According to optB88-vdW, Hf3ScTa4Ga4 (I4mm) (remark: doubtful: it includes the strain energy of another functional's geometry) has a formation enthalpy of -0.32 eV/atom.
According to PET-MAD-S 1.6 (machine-learned potential), Hg5Se4Te (R-3m) has a formation enthalpy of -0.10 eV/atom.
According to optB86b-vdW, Pt7Ni2 (P-31m) (remark: doubtful: it includes the strain energy of another functional's geometry) has a formation enthalpy of -0.03 eV/atom.
According to optB88-vdW, OsY3Zn2 (P4/mmm) has a formation enthalpy of -0.37 eV/atom.
According to DFT-LDA, Co6MoW (Cmmm) (remark: doubtful: it includes the strain energy of another functional's geometry) has a formation enthalpy of -0.09 eV/atom.
At the MACE-MPA-0+D3(BJ) (machine-learned potential) level, Cd2Hg4S3Se3 (P1) shows a formation enthalpy of -0.34 eV/atom.
At the PET-OMAD-S (machine-learned potential) level, Bi4Li6LuY (C2/m) shows a formation enthalpy of -0.66 eV/atom.
At the r2SCAN+D3(BJ) level, Cd3Hg3S4Se2 (P3m1) (remark: doubtful: it includes the strain energy of another functional's geometry) shows a formation enthalpy of -0.54 eV/atom.
At the r2SCAN+SOC level, AsGa4N2P (P3m1) shows a formation enthalpy of -0.25 eV/atom.
According to optB86b-vdW, AlGaLa6Zn4 (I4/mmm) (remark: doubtful: it includes the strain energy of another functional's geometry) has a formation enthalpy of -0.37 eV/atom.
According to HSE, Ag4CaIn2Sr5 (C2/m) has a formation enthalpy of -0.31 eV/atom.
According to SCAN+rVV10, Al3ZnZr2 (R-3m) has a formation enthalpy of -0.60 eV/atom.
According to DFT-LDA, Mo2SSe2Te (P3m1) has a formation enthalpy of -0.49 eV/atom.
At the r2SCAN+D3(BJ) level, Ga2S4Se (C2/m) shows a formation enthalpy of -0.57 eV/atom.
At the PET-OMat-S (machine-learned potential) level, Ir2NiTa (P4/mmm) shows a formation enthalpy of -0.55 eV/atom.
According to vdW-DF2, MoPt4 (I4/m) has a formation enthalpy of -0.23 eV/atom.
Experiment gives Ca3O7Ti2 (Cmc21) a formation enthalpy of -4004 kJ/mol (298 K). According to GGA-PBEsol, Ca3O7Ti2 (I4/mmm) has a formation enthalpy of -3.20 eV/atom.
According to PET-MAD-S 1.6 (machine-learned potential), CdHfZn4 (P4/mmm) has a formation enthalpy of -0.08 eV/atom.
At the GGA-PBEsol level, Mo2NbSi6 (C222) shows a formation enthalpy of -0.60 eV/atom.
According to r²SCAN, MgZn3S2Te2 (R3m) has a formation enthalpy of -0.79 eV/atom.
At the GGA-PBEsol level, HgS4Zn3 (R3m) shows a formation enthalpy of -0.65 eV/atom.
At the DFT-LDA level, Cs2Pb2S2Se2Sr (C2/m) shows a formation enthalpy of -1.15 eV/atom.
According to PET-OMAD-S (machine-learned potential), AuLa3Zn2 (P4/mmm) (remark: doubtful: it relaxed to a cell whose proportions differ from the given one's by over 8%) has a formation enthalpy of -0.53 eV/atom.
At the OFR2 level, AgCa2In (Fm-3m) shows a formation enthalpy of -0.37 eV/atom.
At the MS1 level, PtSr2Zn (R3m) shows a formation enthalpy of -0.58 eV/atom.
According to GGA-PBEsol, Cd2MgSeTe2 (Imm2) has a formation enthalpy of -0.61 eV/atom.
According to HSE, Mg3Rh3In (R-3m) (remark: doubtful: it includes the strain energy of another functional's geometry) has a formation enthalpy of -0.66 eV/atom.
According to DFT-LDA, ZrTiN2O (C2/m) (remark: doubtful: it includes the strain energy of another functional's geometry) has a formation enthalpy of -2.38 eV/atom.
According to r²SCAN, Al2S4Sr (I422) has a formation enthalpy of -1.69 eV/atom.
According to r2SCAN+rVV10, Al2C2Hf3Zr (P3m1) has a formation enthalpy of -0.81 eV/atom.
According to mBEEF, ScBi3Se4Cl4 (Cm) (remark: doubtful: it includes the strain energy of another functional's geometry) has a formation enthalpy of -1.03 eV/atom.
At the MS-PBEl level, Sr2Sc2O5 (C2/m) (remark: doubtful: it includes the strain energy of another functional's geometry) shows a formation enthalpy of -3.11 eV/atom.